## SiO₂ (amorphous), reaction Si-O + H2 → Si-H + H-O of one molecule with one Si-O bond, at one 1.62 Å bond picked for a low transition state, with the attacked Si bonded to 4 O, and the leaving O to 2 Si at an angle of 132° to the bond
r²SCAN+rVV10 results
remark: barely checked against measurements; a learned potential made the glass; probably about 0.2 eV too low, to judge by coupled cluster on molecules
ΔE‡ (relative to the separated gas molecule and glass): 2.05 eV
Ea (from the molecule's lowest state next to the bond): 2.16 eV

## amorphous HfO2 with 6.7 OH per nm², reaction O-H* + Hf(NMe2)4 → O-Hf(NMe2)3* + HNMe2 (Hf(NMe2)4 = tetrakis(dimethylamido)hafnium) at a full inhibitor layer of iodoethane (bound by EtI → C2H5* + I*; 1.7 per nm²), less one molecule per cell,, 1.19 nm² cell
optB88-vdW//r²SCAN+rVV10 results
remark: not checked against measurements; one patch of a glass that a learned potential made; other bonds change too
saddle-point energy relative to the isolated reactants: -1.18 eV
activation energy Ea referenced to the adsorbed state: 0.44 eV
inhibitor-induced shift in transition-state energy (inhibited minus uninhibited surface, each at its best site): 0.83 eV
ΔE, separated reactants → adsorbed products: -2.31 eV
ΔE, separated reactants → separated products: -1.54 eV

## hydroxylated α-Al₂O₃(0001) with 15.3 bridging OH/nm², reaction O-H* + SiH(NMe2)3 → O-SiH(NMe2)2* + HNMe2 (first ligand exchange), 1.37 nm² cell
RPBE//r²SCAN+rVV10 results
remark: r2SCAN+rVV10 missed its lab check on barriers
energy of the transition state above the separated reactants: 2.51 eV
barrier for the back reaction of the adsorbed products: 1.77 eV

## bare ruthenium(0001), reaction [C5H5N]* + Ru(PhEt)(Et-chd) → [C5H5N]Ru(PhEt)* + Et-chd (Ru(PhEt)(Et-chd) = (1-ethyl-1,4-cyclohexadiene)(ethylbenzene)ruthenium) at a full inhibitor layer of pyridine (bound by pyridine → pyridine*; 2.5 per nm²), 1.57 nm² cell
optB88-vdW//r²SCAN+rVV10 results
remark: not checked against measurements; from a constrained structure, not a true saddle
saddle-point energy relative to the isolated reactants: 0.96 eV
activation energy Ea referenced to the adsorbed state: 2.17 eV

## β-Si₃N₄(0001) surface terminated with 6.0 OH nm⁻² and 6.0 NH nm⁻², reaction MoF6 → MoF5* + F* (opening one of the surface's Si-N bonds), 1.50 nm² cell
rev-vdW-DF2//r²SCAN+rVV10 results
remark: r2SCAN+rVV10 missed its lab check on barriers; a lower path may exist; other bonds change too; the slab has a lower form
saddle-point energy relative to the isolated reactants: 2.29 eV

## bare tungsten(110), reaction Mo(PhEt)2 → C16H19Mo* + H* (by C-H scission; Mo(PhEt)2 = bis(ethylbenzene)molybdenum) at a full inhibitor layer of butanal (bound by butanal → C4H7O* + ½ H2; 4.0 per nm²), less one molecule per cell,, 1.48 nm² cell
r²SCAN+rVV10 results
remark: not checked against measurements
saddle-point energy relative to the isolated reactants: -0.33 eV
activation energy Ea referenced to the adsorbed state: 0.78 eV
inhibitor-induced shift in transition-state energy (inhibited minus uninhibited surface, each at its best site): 3.57 eV
ΔE, separated reactants → adsorbed products: -1.39 eV

## organosilicate glass (SiCOH) with two methyl groups to three Si (modelled as Si27C18O45H54), reaction Si-CH3 + HF → Si-F + CH4 of one molecule with one Si-CH3 bond, at one 1.83 Å bond picked as typical, with the attacked Si bonded to 3 O and 1 C, and the leaving C to 3 H and 1 Si at angles of 108°, 111° and 113° to the bond
PBE0-D3(BJ) on r²SCAN+rVV10 geometries results
remark: barely checked against measurements; the glass is a bond-switching model; probably about 0.2 eV too low, to judge by coupled cluster on molecules
ΔE‡ (relative to the separated gas molecule and glass): 1.63 eV
Ea (from the molecule's lowest state next to the bond): 1.94 eV